{"compound": "bare Mo(110) surface", "system": "surface Mo atom (bonded to 10 Mo, and to Cl of the adsorbate; 0.1 Å above the adsorbate-free surface's top heavy atom; one of 5 alike) beside the adsorbed product of the step TaCl5 → TaCl4* + Cl*, surface concentration Γ = 0.89 nm⁻²", "method": "PBEsol ΔSCF on r²SCAN+rVV10 geometries", "remark": "its lab check passed, but had no case like this; the product may have lower forms", "Mo 3d5/2 XPS peak position on a Fermi-referenced binding-energy scale calibrated with one measured line [eV]": 227.71, "Mo 3d5/2 BE shift from the substrate signal [eV]": -0.18}